Calculated properties

* rhombohedral La3Pd2Al7 [R-3m]: r2SCAN ΔEf -0.7 eV/atom
* C14 HfAl2 [P63/mmc]: r2SCAN bare Drude plasma energy 2.38 eV, lowest principal unscreened plasma frequency 2.26 eV, ħω of the lowest plasmon 17.35 eV, αs (opaque sample) 41 %, luminous transmittance of a 10 nm thick film 17 %, width of the photon-energy range with hyperbolic dispersion 0.00 eV
* monoclinic NaBa4Pu3O12 [C2/m]: r2SCAN E_hull 0.0 meV atom⁻¹, cohesive energy per atom 5.74 eV/atom, density 7.57 g/cm³, formation energy with SOC -3.143 eV/atom
* Sc5Ru4Sn [P4/mmm]: r2SCAN ρλ figure of merit along the worst transport axis 33.9 ×10⁻¹⁶ Ω m²
* Ca5Sn2Bi [I4/mcm]: r2SCAN number of electrons per f.u. not assigned to any atom 0.36
* monoclinic C9H17NO3 [P21]: r2SCAN+rVV10 computed lowest direct bandgap 5.38 eV
* Tl2Ta2O7 [Fd-3m]: HSE06 computed band gap Eg 0.0 eV
* tetragonal Ba2Pt4AgGa3 [P-4m2]: r2SCAN N(EF) 0.43 per eV per atom
* trigonal HgCrSbCl6 [P312]: r2SCAN+U+rVV10 unsigned on-site spin magnetic moment (Cr, w/ SOC) 2.74 Bohr magnetons
* Mg3Al2N4 [C2/c]: r2SCAN Eg (r2SCAN, no SOC) 3.47 eV
* trigonal Ba3SeS2 [P-3m1]: r2SCAN+rVV10 zz component of the Se electric-field-gradient tensor in its principal axis system 0.95 ×10²¹ V/m², Se-site field-gradient asymmetry parameter 0.00, zz component of the S electric-field-gradient tensor in its principal axis system -0.187 ×10²¹ V/m², S-site field-gradient asymmetry parameter 0.00, S NQCC (absolute value) 0.314 MHz, highest S NQR frequency 0.157 MHz
* K2Cu(SeO4)2 [P-1]: r2SCAN mean atomic volume 18 A^3/atom
* monoclinic Sc2PdSi2 [C2/m]: r2SCAN shortest Si–Si distance 2.35 Å, closest Pd–Si contact distance 2.41 Å, closest Sc–Si contact distance 2.77 Å
* tetragonal CuAlSiSe4 [I-4]: r2SCAN B/G 1.72, speed of longitudinal sound waves 4.28 km s⁻¹, shear wave velocity 2.45 km s⁻¹, average acoustic velocity 2.72 km s⁻¹, θ_Debye 284 K, minimal lattice thermal conductivity (k_min) 0.63 W/m-K
* monoclinic RbAcSnSe3 [P21/m]: r2SCAN+rVV10 per-atom electron population of the occupied Rb(4p) states 6.0, centre of gravity of the occupied Rb 4p states with respect to the top of the valence band -10.92 eV, per-atom electron population of the occupied Ac(6d) states 1.8, per-atom electron population of the occupied Ac(5f) states 0.4, centre of gravity of the occupied Ac 5f states with respect to the top of the valence band -2.14 eV, per-atom electron population of the occupied Sn(5s) states 1.7
* hexagonal Sr2Pd12Si7 [P-6]: r2SCAN ρλ figure of merit along the worst transport axis 29.0 ×10⁻¹⁶ Ω m²
* trigonal CaRh2P2 [P-3m1]: r2SCAN ΔEf -1.1 eV/atom
* tetragonal Rb2Hg2PdI4 [I4/mmm]: r2SCAN+rVV10 closest Pd–I contact distance 2.69 Å, closest Hg–Pd contact distance 2.92 Å, closest Rb–I contact distance 3.74 Å
* monoclinic CsLaCoO4 [P21/m]: r2SCAN+U E(VB) − E(VB−1) in the spin channel of the valence-band maximum 0.01 eV
* monoclinic Ag2B2Se3S [C2]: r2SCAN B 78.5 GPa
* monoclinic Na3Nd2TbS6 [C2/m]: r2SCAN ΔEf -2.1 eV/atom
* tetragonal LiCe5S8 [I-4]: r2SCAN E_hull 15 meV atom⁻¹, cohesive energy per atom 5.53 eV/atom, density 4.99 g/cm³
* LaAg3S3 [R-3]: r2SCAN zz component of the Ag electric-field-gradient tensor in its principal axis system 1.79 ×10²¹ V/m², Ag-site field-gradient asymmetry parameter 0.48, zz component of the La electric-field-gradient tensor in its principal axis system 2.52 ×10²¹ V/m², La-site field-gradient asymmetry parameter 0.00, La NQCC (absolute value) 12.6 MHz, highest La NQR frequency 2.69 MHz
* tetragonal Zr4IrCu [I422]: r2SCAN Re εr at 633 nm wavelength -5.1, dielectric loss factor ε″ at 633 nm wavelength 21
* monoclinic Ba6PSe2Br3 [C2/m]: r2SCAN+rVV10 ρλ figure of merit along the worst transport axis 35.7 ×10⁻¹⁶ Ω m²
* orthorhombic RbLi2Be2H7 [Pnma]: r2SCAN computed lowest direct bandgap 5.12 eV
* tetragonal Cd2GeSiAs4 [I-4]: GW (G0W0 from r2SCAN) computed lowest direct bandgap 1.02 eV, spectral weight of the quasiparticle peak at the VBM 0.76, CBM quasiparticle weight Z 0.77, computed fundamental gap including spin–orbit effects 0.98 eV, computed Eg^dir (with SOC) 0.98 eV
* rhombohedral Ca4ScNb3N8 [R-3m]: r2SCAN width of the photon-energy range with hyperbolic dispersion 0.00 eV, interband ε2 averaged over 800–2500 nm 3.1
* tetragonal Ni5Ir2GaSi2 [P4/mbm]: r2SCAN computed band gap Eg 0.0 eV
* tetragonal Ca2Ni4GaSi3 [P-4m2]: r2SCAN elastic modulus c11 193 GPa, elastic modulus c12 52.5 GPa, elastic modulus c13 98.2 GPa, elastic modulus c33 164 GPa, elastic modulus c44 62.2 GPa, elastic modulus c66 38.0 GPa
* monoclinic K2NpSe3 [C2/m]: r2SCAN+rVV10 hole effective mass at 6 degrees from the crystallographic a direction 4.5 m0, hole effective mass along b 6.1 m0, hole effective mass at 6° from the c* axis 15 m0
* La8SiBi5 [I-4]: r2SCAN+rVV10 shear modulus G 27.9 GPa, Young modulus 70.5 GPa, lateral contraction ratio ν 0.26, density 7.79 g/cm³, B 49.2 GPa, universal elastic anisotropy index 0.34